4H-SiC (space group P63mc), interstitial W, 4H polytype, neutral, 1e20 defects/cm³, averaged over directions
functional: HSE06 (partly with r2SCAN force constants) + T-matrix and Boltzmann transport
remark: the same calculation in r2SCAN missed its lab check; from a small supercell, whose images affect the defect strongly
relative decrease in lattice thermal conductivity κ_L at 300 K: 78 %
additional thermal resistivity at 300 K: 7.4 m K/kW

ZnInGaO4 (space group R3m), zinc monovacancy (V_Zn), ordered host, defect charge -2, defect density 1E20/cm³, carrier scattering of phonons omitted, direction-averaged
functional: r2SCAN + T-matrix and Boltzmann transport
remark: this method missed its lab check on dopants that give free carriers; the defect's scattering is probably a little low; the real, disordered material conducts heat much less well; probably a little high, from the phonon mesh; a lower structure may have been missed; this charge state may not be the stable one
relative decrease in lattice thermal conductivity κ_L at 300 K: 25 %
additional thermal resistivity at 300 K: 14 m K/kW

bixbyite In2O3 (space group Ia-3), Mo on In's site, C2-symmetric In site, charge +3, no free-carrier scattering, 1e20 defects/cm³
functional: PBEsol (partly with r2SCAN force constants) + T-matrix and Boltzmann transport
remark: the same calculation in r2SCAN missed its lab check on dopants that give free carriers; the defect's scattering is probably a little low
relative decrease in lattice thermal conductivity κ_L at 300 K: 19 %
additional thermal resistivity at 300 K: 19 m K/kW

InP, ruthenium replacing indium (Ru_{In}), 1×10²⁰ cm⁻³ of defects in the +1 charge state, neglecting phonon-carrier scattering
functional: HSE06 (partly with r2SCAN force constants) + T-matrix and Boltzmann transport
remark: the same calculation in r2SCAN missed its lab check on dopants that give free carriers; the defect's scattering is probably a little low; from a small supercell, whose images affect the defect strongly
relative decrease in lattice thermal conductivity κ_L at 300 K: 46 %
additional thermal resistivity at 300 K: 12 m K/kW

alpha-Al2O3 (space group R-3c), Hf on Al's site, neutral, 1 unpaired electron, 1e20 defects/cm³, averaged over directions
functional: HSE06 (partly with r2SCAN force constants) + T-matrix and Boltzmann transport
remark: the same calculation in r2SCAN missed its lab check; leaves out scattering by the defect's spin or reorientation; may not be converged in the phonon mesh; the force constants are rough
relative decrease in lattice thermal conductivity κ_L at 300 K: 35 %
additional thermal resistivity at 300 K: 14 m K/kW

BN (space group F-43m), Zn on B's site, charge +1, 2 unpaired electrons, no free-carrier scattering, 1e20 defects/cm³
functional: HSE06 (partly with r2SCAN force constants) + T-matrix and Boltzmann transport
remark: the same calculation in r2SCAN missed its lab check on dopants that give free carriers; the defect's scattering is probably a little low; leaves out scattering by the defect's spin or reorientation; rough, as its spin state depends on the k-points
relative decrease in lattice thermal conductivity κ_L at 300 K: 64 %
additional thermal resistivity at 300 K: 1.9 m K/kW

C (space group Fd-3m), substitutional platinum dopant (Pt_{C}), defect density 1e20 cm-3, -1 charge state, 3 unpaired spins, electron-phonon scattering not included
functional: r2SCAN + T-matrix and Boltzmann transport
remark: this method missed its lab check on dopants that give free carriers; leaves out scattering by the defect's spin or reorientation
relative decrease in lattice thermal conductivity κ_L at 300 K: 81 %
additional thermal resistivity at 300 K: 1.9 m K/kW

zinc-blende GaAs (space group F-43m), interstitial Na, charge +1, no free-carrier scattering, 1e20 defects/cm³
functional: r2SCAN + T-matrix and Boltzmann transport
remark: this method missed its lab check on dopants that give free carriers; the defect's scattering is probably a little low
relative decrease in lattice thermal conductivity κ_L at 300 K: 25 %
additional thermal resistivity at 300 K: 7.9 m K/kW

cubic BAs, Cu dopant on a B site, charge -2, no free-carrier scattering, 1e20 defects/cm³
functional: r2SCAN + T-matrix and Boltzmann transport
remark: this method missed its lab check on dopants that give free carriers
relative decrease in lattice thermal conductivity κ_L at 300 K: 90 %
additional thermal resistivity at 300 K: 6.0 m K/kW

MgO (space group Fm-3m), N on O's site, charge -1, no free-carrier scattering, 1e20 defects/cm³
functional: r2SCAN + T-matrix and Boltzmann transport
remark: this method missed its lab check on dopants that give free carriers; the defect's scattering is probably a little low
relative decrease in lattice thermal conductivity κ_L at 300 K: 4.9 %
additional thermal resistivity at 300 K: 0.96 m K/kW

cubic ZnSe, boron atom occupying a zinc lattice site, q = +1, defect density 1×10²⁰ cm⁻³, without phonon-carrier scattering
functional: HSE06 (partly with r2SCAN force constants) + T-matrix and Boltzmann transport
remark: the same calculation in r2SCAN missed its lab check on dopants that give free carriers; the defect's scattering is probably a little low
relative decrease in lattice thermal conductivity κ_L at 300 K: 22 %
additional thermal resistivity at 300 K: 16 m K/kW

beta-Ga2O3 (space group C2/m), Si on Ga's site, tetrahedral Ga site, charge +1, no free-carrier scattering, 1e20 defects/cm³, averaged over directions
functional: r2SCAN + T-matrix and Boltzmann transport
remark: this method missed its lab check on dopants that give free carriers; the defect's scattering is probably a little low; probably a little high, from the phonon mesh
relative decrease in lattice thermal conductivity κ_L at 300 K: 12 %
additional thermal resistivity at 300 K: 7.1 m K/kW

AlN, gold replacing aluminum (Au_{Al}), charge state +1, 3 unpaired electrons, free-carrier scattering neglected, defect concentration 1 × 10²⁰ cm⁻³, directionally averaged
functional: r2SCAN + T-matrix and Boltzmann transport
remark: this method missed its lab check on dopants that give free carriers; the defect's scattering is probably a little low; leaves out scattering by the defect's spin or reorientation
relative decrease in lattice thermal conductivity κ_L at 300 K: 67 %
additional thermal resistivity at 300 K: 5.8 m K/kW

zinc-blende BP (space group F-43m), hafnium replacing boron (Hf_{B}), 1×10²⁰ cm⁻³ defects in the +1 charge state, Hf displaced from the lattice site on relaxation, without phonon–carrier scattering
functional: HSE06 (partly with r2SCAN force constants) + T-matrix and Boltzmann transport
remark: the same calculation in r2SCAN missed its lab check on dopants that give free carriers; from a small supercell, whose images affect the defect strongly
relative decrease in lattice thermal conductivity κ_L at 300 K: 81 %
additional thermal resistivity at 300 K: 7.8 m K/kW

wurtzite GaN (space group P63mc), Nb on Ga's site, charge +2, no free-carrier scattering, 1e20 defects/cm³, averaged over directions
functional: PBEsol (partly with r2SCAN force constants) + T-matrix and Boltzmann transport
remark: the same calculation in r2SCAN missed its lab check on dopants that give free carriers; the defect's scattering is probably a little low; from a small supercell, whose images affect the defect strongly
relative decrease in lattice thermal conductivity κ_L at 300 K: 36 %
additional thermal resistivity at 300 K: 2.5 m K/kW

Si, substitutional indium dopant (In_{Si}), 1×10²⁰ cm⁻³ of defects in the -1 charge state, neglecting phonon-carrier scattering
functional: r2SCAN + T-matrix and Boltzmann transport
remark: this method missed its lab check on dopants that give free carriers
relative decrease in lattice thermal conductivity κ_L at 300 K: 56 %
additional thermal resistivity at 300 K: 7.7 m K/kW